We ran HSE06+D3(BJ) on 1T-niobium diselenide (P3̄m1) ([11̄00] axis strained uniaxially by +0.75%) (remark: without LO-TO splitting) and found that its ω_max(Γ) is 334 cm^-1.